Calculated properties

Calculations on Rb<sub>2</sub>KAlAs<sub>2</sub> (Ibam) with r²SCAN+rVV10 yield a hole effective mass along c of 0.66 m0, a hole eff. mass (a direction) of 1.1 m0 and a b-axis hole mass m<sub>h</sub>,b of 17 m0.
Calculations on CsKTlCl3 (P21/m) with r²SCAN+rVV10 yield a b-axis hole mass m<sub>h</sub>,b of 6.8 m0, a hole mass 2° off [10−1] of 7.0 m0 and a hole mass 25° off [101] of 14 m0.
Calculations on SrLaMnTaO6 (Pc) with r²SCAN+U yield a hole mass 9° off [10−1] of 8.6 m0, a hole mass 26° off [101] of 12 m0 and a b-axis hole mass m<sub>h</sub>,b of 20 m0.
Calculations on Zn<sub>3</sub>V<sub>2</sub>TeO<sub>10</sub> (P2<sub>1</sub>/c) with DFT (r2SCAN) yield a hole effective mass at 17° from the a* axis of 2.5 m0, a b-axis hole mass m<sub>h</sub>,b of 5.3 m0 and a m* of holes at 17° from the c-axis of 6.1 m0.
Calculations on Sr<sub>5</sub>ZrTi<sub>4</sub>O<sub>15</sub> (R-3m) with DFT (r2SCAN) yield an ab-plane hole mass of 2.0 m0 and a hole effective mass along c of 2.3 m0.
With r²SCAN+rVV10, we obtain for Cs4RbK3Cl8 (R-3m) an ab-plane hole mass of 5.3 m0 and a hole effective mass along c of 5.8 m0.
With r²SCAN+rVV10, we obtain for PtN2S2 (C2/m) a hole eff. mass (a direction) of 1.4 m0, a b-axis hole mass m<sub>h</sub>,b of 1.4 m0 and an out-of-plane hole effective mass (⊥ ab) of 26 m0.
With DFT (r2SCAN), we obtain for Rb<sub>2</sub>(AsF<sub>6</sub>)Br (C2/m) a hole eff. mass (a direction) of 23 m0 and a b-axis hole mass m<sub>h</sub>,b of 32 m0.
With r²SCAN+rVV10, we obtain for C8H9NO6 (Pc) a b-axis hole mass m<sub>h</sub>,b of 2.0 m0 and a hole eff. mass (a direction) of 3.8 m0.
Calculations on RbAtBr4 (C2/c) with r²SCAN+rVV10 yield a b-axis hole mass m<sub>h</sub>,b of 2.3 m0, a hole mass 7° off [101] of 2.7 m0 and a hole mass 16° off [10−1] of 3.6 m0.
With DFT (r2SCAN), we obtain for Ba<sub>3</sub>CaRe<sub>2</sub>N<sub>6</sub> (P-3m1) an ab-plane hole mass of 1.6 m0 and a hole effective mass along c of 2.1 m0.
With DFT (r2SCAN), we obtain for RbNa<sub>2</sub>AsO<sub>4</sub> (I-42m) an ab-plane hole mass of 5.5 m0 and a hole effective mass along c of 14 m0.
Calculations on KAg2GeF8 (P-1) with DFT (r2SCAN) yield a hole mass 14° off [01−1] of 19 m0 and a hole mass 19° off [011] of 29 m0.
With r²SCAN+rVV10, we obtain for SbAsSe3 (Pnma) a b-axis hole mass m<sub>h</sub>,b of 0.77 m0, a hole effective mass along c of 0.77 m0 and a hole eff. mass (a direction) of 0.80 m0.
With DFT (r2SCAN), we obtain for K2Eu(CO3)2 (R-3m) an ab-plane hole mass of 34 m0.
With r²SCAN+U, we obtain for TlNi<sub>2</sub>SbO<sub>6</sub> (R3) an ab-plane hole mass of 6.3 m0 and a hole effective mass along c of 10 m0.
Calculations on TiCrF6 (C2/m, no. 12) with r²SCAN+U yield a hole effective mass at 2° from the a* axis of 4.4 m0, a b-axis hole mass m<sub>h</sub>,b of 42 m0 and a m* of holes at 2° from the c-axis of 44 m0.
Calculations on ZrBr<sub>2</sub>Cl<sub>2</sub> (P2/c) with r²SCAN+rVV10 yield a [101] hole mass of 1.3 m0, a b-axis hole mass m<sub>h</sub>,b of 4.1 m0 and a [10−1] hole mass of 25 m0.
With DFT (r2SCAN), we obtain for Na<sub>3</sub>In<sub>3</sub>RhO<sub>8</sub> (R-3m) an ab-plane hole mass of 5.6 m0.
Calculations on Na<sub>3</sub>HfV<sub>2</sub>S<sub>6</sub> (C2/m) with DFT (r2SCAN) yield a m<sub>h</sub>* (4° from a) of 3.1 m0, a b-axis hole mass m<sub>h</sub>,b of 3.6 m0 and an effective mass of holes at 4° to the ab-plane normal of 6.4 m0.
With r²SCAN+rVV10, we obtain for CsSrRuCl<sub>6</sub> (P312) an ab-plane hole mass of 18 m0.
With r²SCAN+rVV10, we obtain for KNaAuP (P2<sub>1</sub>/m) a b-axis hole mass m<sub>h</sub>,b of 0.73 m0, an effective mass of holes at 5° to the ab-plane normal of 1.5 m0 and a m<sub>h</sub>* (5° from a) of 6.8 m0.
With DFT (r2SCAN), we obtain for La<sub>3</sub>NpO<sub>8</sub> (Cmcm) a hole effective mass along c of 1.7 m0, a b-axis hole mass m<sub>h</sub>,b of 4.4 m0 and a hole eff. mass (a direction) of 5.6 m0.
With r²SCAN+rVV10, we obtain for AlGePo (R-3m) an ab-plane hole mass of 0.84 m0 and a hole effective mass along c of 0.090 m0.